Task: estimate the HSE06 on r2SCAN+rVV10 geometries result for a parallel bilayer of GaSe-type AlSe on PtSe2 in AbC AbbA stacking (registry given bottom first, anions in caps, strained to a shared lattice constant a) (remark: not checked against measurements).
Answer: E_VBM relative to the top-surface vacuum level, at k = Γ + 0.24(K − Γ) -5.828 eV, layer 1 character of the valence-band maximum (bottom layer = 1) 67 %, layer 2 character of the valence-band maximum (bottom layer = 1) 33 %, vacuum-aligned CBM (top-side vacuum, 0.48 of the way from Γ to M) -3.989 eV, projected weight of the lowest-energy conduction band state on layer 1 from the bottom 97 % and projected weight of the lowest-energy conduction band state on layer 2 from the bottom 3 %

Q: What does HSE06 on r2SCAN+rVV10 geometries give for HfSSe (Se/Hf/S, bottom to top) atop monolayer HfS2, AbC BaC stacking (registry given bottom first, anions in caps, strained to a shared lattice constant a) (remark: not checked against measurements)?
A: The VB edge position at Γ relative to E_vac on the upper side is -6.272 eV, the layer 1 character of the valence-band maximum (bottom layer = 1) is 0.00 %, the layer 2 character of the valence-band maximum (bottom layer = 1) is 100 %, the E_CBM at M w.r.t. the vacuum above the top surface is -4.918 eV, the projected weight of the lowest-energy conduction band state on layer 1 from the bottom is 90 % and the projected weight of the lowest-energy conduction band state on layer 2 from the bottom is 10 %.

Task: estimate the optB86b-vdW result for a bilayer of WSiGeN4 (N-Ge-N-W-N-Si-N from the bottom) on WSi2N4 in AbBcBbA BaAcAaB stacking (registry given bottom first, anions in caps, strained to a shared lattice constant a) (remark: not checked against measurements).
Answer: E_VBM − E_vac (top side) -4.614 eV and conduction band edge with respect to the vacuum level above the slab -3.363 eV

Q: What does HSE06 on r2SCAN+rVV10 geometries give for monolayer NbOBr2 (NbOI2 type) (under +2% uniaxial strain along the chain axis, halide-bridged axis clamped, relaxed from polar starting geometry) (remark: not checked against measurements)?
A: The valence band maximum relative to the vacuum above (at X) is -6.397 eV and the Y-valley conduction band edge E_c relative to the vacuum level on the upper side is -4.396 eV.

Task: estimate the rev-vdW-DF2 with spin-orbit coupling result for a bilayer of ZrSSe (Se-Zr-S from the bottom) on ZrSSe (S-Zr-Se from the bottom) in AbC AcB stacking (stacking listed bottom to top, anions in uppercase) (remark: not checked against measurements).
Answer: VB edge position at Γ relative to E_vac on the upper side -5.777 eV, layer 1 character of the valence-band maximum (bottom layer = 1) 77 %, layer 2 character of the valence-band maximum (bottom layer = 1) 23 %, E_CBM at M w.r.t. the vacuum above the top surface -5.337 eV, projected weight of the lowest-energy conduction band state on layer 1 from the bottom 1 % and projected weight of the lowest-energy conduction band state on layer 2 from the bottom 99 %

Q: What does HSE06 on r2SCAN+rVV10 geometries give for a bilayer of GaSe-type In2SeTe (Se-In-In-Te from the bottom) in AbbA CaaC stacking (sites lettered from the bottom, anions in capitals) (remark: not checked against measurements)?
A: The E_VBM relative to the top-surface vacuum level, at k = Γ + 0.15(K − Γ) is -5.551 eV, the layer 1 character of the valence-band maximum (bottom layer = 1) is 60 %, the layer 2 character of the valence-band maximum (bottom layer = 1) is 40 %, the Γ-point CB edge position vs. top vacuum level is -4.027 eV, the projected weight of the lowest-energy conduction band state on layer 1 from the bottom is 37 % and the projected weight of the lowest-energy conduction band state on layer 2 from the bottom is 63 %.

Q: What does rev-vdW-DF2 with spin-orbit coupling give for a 3-layer stack of α-In2Se3-type In2S3 (fourfold side down) in AbBcA BaAcB AbBcA stacking (stacking listed bottom to top, anions in uppercase) (remark: not checked against measurements; rough, as the gap is nearly or fully closed)?
A: The top of the valence band at 0.29 of the distance from Γ to M referred to the vacuum level above is -7.191 eV, the layer 1 character of the valence-band maximum (bottom layer = 1) is 0.00 %, the layer 2 character of the valence-band maximum (bottom layer = 1) is 0.00 %, the layer 3 character of the valence-band maximum (bottom layer = 1) is 100 %, the conduction band edge at a fraction 0.11 of the path from Γ to K with respect to the vacuum level above the slab is -7.232 eV and the projected weight of the lowest-energy conduction band state on layer 1 from the bottom is 1 %.

Q: What does PBEsol with spin-orbit coupling give for an α-In2Se3-type monolayer of GaInTe3 (Te-Ga-Te-In-Te from the bottom) (the polar form is the one with its fourfold metal below, in the reversed form with its fourfold metal above, on the polar form's lattice) (remark: not checked against measurements)?
A: The top of the valence band at 0.32 of the distance from Γ to M referred to the vacuum level above is -4.592 eV and the vacuum-aligned CBM (top-side vacuum, 0.95 of the way from Γ to M) is -4.316 eV.

Task: estimate the HSE06 on r2SCAN+rVV10 geometries result for α-In2Se3-type In2S2Se QL, atomic order S-In-Se-In-S (bottom first) (relaxed from a polar start, tetrahedral metal below and octahedral metal above) (remark: not checked against measurements; another form is lower than the polar one).
Answer: top of the valence band at 0.25 of the distance from Γ to M referred to the vacuum level above -7.275 eV and Γ-point CB edge position vs. top vacuum level -5.694 eV

Task: estimate the HSE06 on r2SCAN+rVV10 geometries result for a bilayer of GaSe-type Ga2SSe (S-Ga-Ga-Se from the bottom) on H-MoTe2 in AbA BccB stacking (registry given bottom first, anions in caps, strained to a shared lattice constant a) (remark: not checked against measurements).
Answer: E_v(K) vs. top-surface vacuum level -5.072 eV, layer 1 character of the valence-band maximum (bottom layer = 1) 100 %, layer 2 character of the valence-band maximum (bottom layer = 1) 0.00 %, K-valley conduction band edge E_c relative to the vacuum level on the upper side -3.725 eV, projected weight of the lowest-energy conduction band state on layer 1 from the bottom 100 % and projected weight of the lowest-energy conduction band state on layer 2 from the bottom 0.00 %

Q: What does HSE06 on r2SCAN+rVV10 geometries give for the AbC AbC-stacked ZrSSe/HfSe2 heterobilayer with ZrSSe on top, ordered S-Zr-Se from the bottom (registry given bottom first, anions in caps, strained to a shared lattice constant a) (remark: not checked against measurements)?
A: The VB edge position at Γ relative to E_vac on the upper side is -6.141 eV, the layer 1 character of the valence-band maximum (bottom layer = 1) is 99 %, the layer 2 character of the valence-band maximum (bottom layer = 1) is 1 %, the E_CBM at M w.r.t. the vacuum above the top surface is -5.027 eV, the projected weight of the lowest-energy conduction band state on layer 1 from the bottom is 9 % and the projected weight of the lowest-energy conduction band state on layer 2 from the bottom is 91 %.

Task: estimate the LDA result for a bilayer of GaSe-type GaInS2 (S-Ga-In-S from the bottom) in AbbA CbbC stacking (sites lettered from the bottom, anions in capitals) (remark: not checked against measurements).
Answer: E_VBM − E_vac (top side) -6.501 eV and conduction band edge with respect to the vacuum level above the slab -5.057 eV

Q: What does LDA give for a bilayer of GaSe-type GaInSe2 (Se-In-Ga-Se from the bottom) on SnSe2 in AbC BccB stacking (registry given bottom first, anions in caps, strained to a shared lattice constant a) (remark: not checked against measurements)?
A: The E_VBM − E_vac (top side) is -5.742 eV and the conduction band edge with respect to the vacuum level above the slab is -5.190 eV.

Q: What does HSE06 on r2SCAN+rVV10 geometries give for a bilayer of GaSe-type Ga2SeTe (Se-Ga-Ga-Te from the bottom) in AbbA BccB stacking (sites lettered from the bottom, anions in capitals) (remark: not checked against measurements)?
A: The VB edge position at Γ relative to E_vac on the upper side is -5.280 eV, the layer 1 character of the valence-band maximum (bottom layer = 1) is 100 %, the layer 2 character of the valence-band maximum (bottom layer = 1) is 0.00 %, the Γ-point CB edge position vs. top vacuum level is -3.549 eV, the projected weight of the lowest-energy conduction band state on layer 1 from the bottom is 19 % and the projected weight of the lowest-energy conduction band state on layer 2 from the bottom is 81 %.

Q: What does LDA give for α-In2Se3-type monolayer In2Se2Te (Se-In-Se-In-Te, bottom to top) (relaxed from a polar start, tetrahedral metal below and octahedral metal above) (remark: not checked against measurements; rough, as the gap is nearly or fully closed)?
A: The E_VBM − E_vac (top side) is -5.402 eV and the conduction band edge with respect to the vacuum level above the slab is -5.417 eV.

Q: What does HSE06 on r2SCAN+rVV10 geometries give for a vertically stacked bilayer of ZrSSe over SnSe2 (ZrSSe ordered Se-Zr-S from below) in AbC BcA stacking (registry given bottom first, anions in caps, strained to a shared lattice constant a) (remark: not checked against measurements)?
A: The top of the valence band at 0.22 of the distance from Γ to M referred to the vacuum level above is -6.304 eV, the layer 1 character of the valence-band maximum (bottom layer = 1) is 99 %, the layer 2 character of the valence-band maximum (bottom layer = 1) is 1 %, the E_CBM at M w.r.t. the vacuum above the top surface is -5.001 eV, the projected weight of the lowest-energy conduction band state on layer 1 from the bottom is 48 % and the projected weight of the lowest-energy conduction band state on layer 2 from the bottom is 52 %.

Task: estimate the LDA result for CuInP2Se6 monolayer, CuInP2S6 structure type (-1% equibiaxial strain, geometry optimization from a polar initial guess, dipole moment upward) (remark: not checked against measurements).
Answer: E_VBM − E_vac (top side) -5.422 eV and conduction band edge with respect to the vacuum level above the slab -4.431 eV

Task: estimate the LDA result for a stack of two identically oriented CaI2 monolayers in the AbC BcA arrangement (stacking listed bottom to top, anions in uppercase) (remark: not checked against measurements).
Answer: E_VBM − E_vac (top side) -6.691 eV and conduction band edge with respect to the vacuum level above the slab -3.331 eV

Q: What does LDA give for an antiparallel bilayer of GaSe-type AlS on GaS in AbbA BaaB stacking (registry given bottom first, anions in caps, strained to a shared lattice constant a) (remark: not checked against measurements)?
A: The E_VBM − E_vac (top side) is -6.133 eV and the conduction band edge with respect to the vacuum level above the slab is -4.424 eV.

Task: estimate the rev-vdW-DF2 with spin-orbit coupling result for single-layer GaSe-structured InS atop a polar single layer of α-In2Se3-structured In2S3 (commensurate 1×1-on-1×1 stacking, mismatch taken up by the polar layer, P pointing into the GaSe-type InS placed on the fourfold-coordinated face) (remark: not checked against measurements).
Answer: top of the valence band at 0.29 of the distance from Γ to M referred to the vacuum level above -5.753 eV, layer 1 character of the valence-band maximum (bottom layer = 1) 100 %, layer 2 character of the valence-band maximum (bottom layer = 1) 0.00 %, Γ-point CB edge position vs. top vacuum level -4.964 eV, projected weight of the lowest-energy conduction band state on layer 1 from the bottom 33 % and projected weight of the lowest-energy conduction band state on layer 2 from the bottom 67 %

Task: estimate the LDA result for a bilayer of SnSSe (S-Sn-Se from the bottom) in AbC BcA stacking (stacking listed bottom to top, anions in uppercase) (remark: not checked against measurements).
Answer: E_VBM − E_vac (top side) -5.913 eV and conduction band edge with respect to the vacuum level above the slab -5.477 eV

Q: What does r2SCAN+rVV10 give for the NbOI2 monolayer (NbOI2 structure type) (under +4% uniaxial strain along the chain axis, halide-bridged axis clamped, relaxed from polar starting geometry) (remark: not checked against measurements)?
A: The valence band maximum relative to the vacuum above (at X) is -5.541 eV and the Y-valley conduction band edge E_c relative to the vacuum level on the upper side is -4.112 eV.

Task: estimate the LDA result for a 6-layer stack of BN in Ab Bc Ab Bc Ca Bc stacking (stacking listed bottom to top, anions in uppercase) (remark: not checked against measurements).
Answer: E_VBM − E_vac (top side) -5.988 eV and conduction band edge with respect to the vacuum level above the slab -1.974 eV

Q: What does r2SCAN+rVV10 give for the AbA–BcB stacking of bilayer MoSSe with its Se-Mo-S sheets in Se-to-Se contact (-2% equibiaxial strain, bottom-up stacking notation, uppercase anions) (remark: not checked against measurements)?
A: The E_v(K) vs. top-surface vacuum level is -6.196 eV, the layer 1 character of the valence-band maximum (bottom layer = 1) is 1 %, the layer 2 character of the valence-band maximum (bottom layer = 1) is 99 %, the conduction band edge at a fraction 0.56 of the path from Γ to K with respect to the vacuum level above the slab is -4.622 eV, the projected weight of the lowest-energy conduction band state on layer 1 from the bottom is 55 % and the projected weight of the lowest-energy conduction band state on layer 2 from the bottom is 45 %.